First-principles data

Crystal	Space group	Case	Theory	Remark	Result	expt.
(201) Nb36CrSi23 surface	Pmm2	treated as non-magnetic	PBEsol	-	surface energy 2.5 J/m^2	-
CaW2O6	Pnma	-	r2SCAN	-	mean atomic volume 12 Å^3/atom	-
Nb5S4	I4/m	-	r2SCAN	-	crystal density 6.33 g cm⁻³; energy relative to competing phases 12 meV/atom; cohesive energy of the solid 5.91 eV atom⁻¹; Fermi-level density of states 0.53 per eV per atom	-
Ti4CN3	R-3m	hafnium dissolved at low concentration	r2SCAN	-	solution energy of Hf -1.86 eV; E_sol(Hf) at the solubility limit 0.40 eV; Hf solute misfit volume ΔV 5.2 Å³	-
Bi28Mo2O47	P1	point defect Sn_Bi	the study of a defect (r2SCAN, against HSE06's band edges)	-	defect formation energy at mid-gap under the most favorable growth conditions 0.80 eV	-
(210) Mg2Ge2As3P surface	C2	-	r2SCAN	-	surface energy 0.7 J/m^2	-
Gd24InGa7O48	Cm	-	HSE06	-	calculated Eg^SOC 4.97 eV	-
(10-10) Pd6BeSb2 surface	P-62m	-	RPBE	on (10−10), next to Pd	Ea(H2(g) dissociative adsorption, RPBE) 0.34 eV; H2 dissociation TS energy (RPBE) 0.34 eV; RPBE energy of H2 fragments coadsorbed on neighboring sites -0.15 eV	-
(001) Sr2Cu(PO4)2 surface	C2/m	-	r2SCAN	-	surface energy 0.4 J/m^2	-
UNi2	P63/mmc	-	r2SCAN	-	crystal density 13.78 g cm⁻³; energy relative to competing phases 30 meV/atom; Fermi-level density of states 0.96 per eV per atom	density 13.46 g/cm³ (C14)
K2NiP2	Cmcm	-	r2SCAN	another defect is cheaper	minimum swap energy ΔE_swap over pairs of unlike atoms 3.20 eV	-
Tm6NpO12	R-3	-	r2SCAN	4f moments left out; the magnetic order is undecided	maximum atomic magnetic moment μ_max 1.02 μ_B; saturation magnetization 0.05 T; lowest energy among non-FM spin configurations, referenced to FM 0.0 meV per magnetic atom	-